Simulation summary

tetragonal NbBa2S2Se2 in I4/mmm, tetragonal was studied in TPSS, where its energy of formation equals -1.71 eV per atom.